Computed values

We ran HSE06 on r2SCAN geometries on a Ga atom (bonded to 4 O; 2.55 Å from the defect) at interstitial H (charge +1; as a hydroxyl; nearest metals Ga at 2.4 Å, Ga at 2.5 Å, Ga at 2.6 Å, In at 2.8 Å and Ga at 2.8 Å) in amorphous In-Ga oxide (In:Ga = 1:5) (remark: such values missed their lab check; a learned potential made the glass) and found that its quadrupole coupling C_Q of ⁷¹Ga is 17.2 MHz.
When a Ga atom (bonded to 4 O; 3.80 Å from the defect) at an O vacancy holding one H (charge +1; as H on metal; the missing O was bonded to 3 Ga; nearest metals Ga at 1.6 Å, Ga at 1.9 Å, Ga at 3.0 Å, Ga at 3.2 Å and Ga at 3.6 Å) in Ga-Zn-O in the amorphous phase (Ga:Zn at. ratio 5:1) is calculated with LAK on r2SCAN geometries (remark: such values missed their lab check; a learned potential made the glass; includes a lasting rearrangement of the glass), the quadrupole coupling C_Q of ⁷¹Ga is -17.6 MHz.